Computed values

(101) face of alpha-cristobalite SiO2 carrying 4.9 hydroxyls per square nanometre as single silanols, C atom (in C2H6Ga; bonded to 2 H, C and Ga) of the adsorbed product of the step O-GaEt2* → O-GaHEt* + CH2=CH2 (earlier: GaEt3 binds at O-H and loses Et as C2H6), surface concentration Γ = 0.61 nm⁻² / HSE06 ΔSCF on r2SCAN+rVV10 geometries (remark: not checked against measurements; the product may have lower forms) / ΔEB(C 1s) vs. C bonded to 2 H, C and Ga in the free GaEt3 molecule 0.05 eV
adsorbate-free Ge(100) with buckled Ge-Ge dimers in a p(2×2) arrangement, C atom (in C8H13Pt; bonded to 3 H and Pt; one of 2 alike) of reacted Pt(MeCp)Me3 (split into C8H13Pt (on Ge) and CH3 (on Ge)), surface concentration Γ = 0.78 nm⁻² / HSE06 ΔSCF on r2SCAN+rVV10 geometries (remark: not checked against measurements; other products may be lower) / core-level C 1s binding-energy shift (relative to C bonded to 3 H and Pt in gaseous Pt(MeCp)Me3) -0.63 eV
monoclinic HfO2 (space group P21/c), C_O-Nb_Hf, charge -1, on the O site with 4 Hf at 2.14 to 2.25 Å, atom: C with 1 Nb at 1.92 Å and 3 Hf at 2.20 to 2.25 Å, part of the defect / HSE06 ΔSCF on r2SCAN geometries (remark: such values missed their lab check) / C 1s XPS chemical shift vs. interstitial C (q = +4) -11.45 eV
SiO2 on the polar faces of 4H-SiC (model 4), C atom (bonded to 1 N at 1.43 Å and 3 C at 1.64 to 1.69 Å; bonded to the added N; 0.9 Å into the 4H-SiC from the interface at the Si face (0001) of 4H-SiC) at a regular C-C bond with added NH (charge 0; 0.1 Å into the 4H-SiC from the interface at the Si face (0001) of 4H-SiC) in a stack / PBEsol ΔSCF on HSE06 geometries (remark: atoms' shifts narrowly missed their lab check; one small model of the interface; a bond of the stack has broken; the named bond stays whole, and another breaks) / shift in the carbon 1s core-electron binding energy from its mean inside the pristine 4H-SiC 3.44 eV / C 1s ΔBE (initial-state part, ref. mean BE inside 4H-SiC without the defect) 3.09 eV / final-state (FS) part of the carbon 1s photoemission line shift from the interior average of the 4H-SiC in the absence of the defect 0.35 eV
Si(111), with one Cl on each top Si atom, C atom (in CH3; bonded to 3 H, and to Si of the surface) of reacted AlMe2(OiPr) (split into C4H10AlClO (with Cl from the slab, with no bond to the surface) and CH3 (on Si)), coverage 0.87 per nm² / HSE06 ΔSCF on r2SCAN+rVV10 geometries (remark: not checked against measurements; other products may be lower) / C 1s core-level shift (CLS) referenced to C coordinated by 3 H and Al in the free Al(CH3)2(OiPr) molecule -0.63 eV
β-Si3N4(0001) with 6.0 NH2 and 6.0 NH per nm², C atom (in a molecule with no bond to the surface; bonded to H, 2 C and Hf; one of 5 alike) of intact adsorbed HfCp(NMe2)3, coverage 0.67 per nm² / r2SCAN ΔSCF on r2SCAN+rVV10 geometries (remark: not checked against measurements) / C 1s binding energy shift relative to C bonded to H, 2 C and Hf in gas-phase HfCp(NMe2)3 -0.78 eV / initial-state part of the C 1s shift (relative to C bonded to H, 2 C and Hf in gaseous HfCp(NMe2)3) -0.02 eV / final-state part of the C 1s core-level shift relative to C bonded to H, 2 C and Hf in gas-phase HfCp(NMe2)3 -0.76 eV
hydroxylated α-Al2O3(0001), with 15.3 bridging OH per nm², C atom (in C4FeO4; bonded to O and Fe; C-O 1.15 Å, C-Fe 1.75 Å; one of 2 alike) of the adsorbed product of the step Fe(CO)5 → Fe(CO)4* + CO, coverage 0.73 per nm² / PBEsol ΔSCF on r2SCAN+rVV10 geometries (remark: not checked against measurements; the product may have lower forms; less sure, as electrons probably drifted into a level that the hole pulls down) / core-level C 1s binding-energy shift (relative to C bonded to O and Fe in gaseous Fe(CO)5, a mean over 5 such atoms) -2.61 eV
clean (10-10) surface of AlN, C atom (in CH3; bonded to 3 H, and to Al of the surface) of reacted SiMe3(NHSiMe3) (split into C5H16NSi2 (on Al and N) and CH3 (on Al)), surface concentration Γ = 0.59 nm⁻² / r2SCAN ΔSCF on r2SCAN+rVV10 geometries (remark: not checked against measurements; other products may be lower) / core-level C 1s binding-energy shift (relative to C bonded to 3 H and Si in gaseous SiMe3(NHSiMe3)) -1.73 eV / initial-state part of the C 1s shift (relative to C bonded to 3 H and Si in gaseous SiMe3(NHSiMe3)) -0.41 eV / final-state (screening) part of the C 1s shift (relative to C bonded to 3 H and Si in gaseous SiMe3(NHSiMe3)) -1.32 eV